First-principles data

DFT (r2SCAN) predicts that the (110) surface of zincblende SiGe (space group F-43m, No. 216) (15.9 Å film, hydrogen-capped) has an excess energy per unit surface area vs. the bulk and free H2 molecules of 0.263 J/m^2.
optB88-vdW predicts that the (110) surface of β-silicon carbide (6.2 Å film, hydrogen-capped) (remark: doubtful: it includes the strain energy of another functional's geometry) has an excess energy per unit surface area vs. the bulk and free H2 molecules of 0.034 J/m^2.